DFT results

The V_O⁰ defect in Ir₂HgO₆ (iridium mercury oxide) (space group P3̄1m, No. 162) (27-atom host supercell) was studied in DFT (r2SCAN), where its mean outward shift of the defect site's first shell of neighbours equals -0.122 Å and its largest shift of a host atom equals 1.111 Å.
Within DFT (r2SCAN), a neutral Pt vacancy in PtAg5 (space group P4/mmm) (24-atom cell) is found to have a mean outward shift of the defect site's first shell of neighbours of -0.045 Å and a largest shift of a host atom of 0.074 Å.
A neutral Ca vacancy in LiCaN (space group P42/mmc) (24-atom cell) was studied in DFT (r2SCAN), where its mean outward shift of the defect site's first shell of neighbours equals 0.169 Å and its largest shift of a host atom equals 0.170 Å.
The V_Se⁰ defect (site 3 of 3) in Pb₄SSe₃ (space group P2₁/m, No. 11) (32-atom host supercell) was studied in hybrid DFT (HSE06), where its mean outward shift of the defect site's first shell of neighbours equals -0.129 Å and its largest shift of a host atom equals 0.379 Å.
Within DFT (r2SCAN), the V_As⁰ defect (4-fold site) in CsMg₂Cd₂As₃ (cesium magnesium cadmium arsenide) (space group Pmmm, No. 47) (32-atom host supercell) is found to have a mean outward shift of the defect site's first shell of neighbours of -0.122 Å and a largest shift of a host atom of 0.349 Å.
The Pd_Ge⁰ defect (4-fold site) in La₂Pd₄InGe₃ (lanthanum palladium indium germanide) (space group P4̄m2, No. 115) (30-atom host supercell) was studied in DFT (r2SCAN), where its mean outward shift of the defect site's first shell of neighbours equals 0.185 Å and its largest shift of a host atom equals 0.236 Å.
Within DFT (r2SCAN), a neutral K vacancy in K2MgCl2I2 (space group I4/mmm) (35-atom cell) is found to have a mean outward shift of the defect site's first shell of neighbours of 0.044 Å and a largest shift of a host atom of 0.121 Å.
Within DFT (r2SCAN), the V_S⁰ defect in PdNi₂S₄ (palladium nickel sulfide) (space group I4₁/amd, No. 141) (28-atom host supercell) is found to have a mean outward shift of the defect site's first shell of neighbours of 0.146 Å and a largest shift of a host atom of 0.298 Å.